HSE06 predicts that SnPb2MgTe4 (P2/m) has a hole conductivity effective mass (directional harmonic mean) of 0.071 m_e. r2SCAN+SOC gives WIrO4 (I41md) a total magnetic moment per atom of 0.16 μ_B/atom.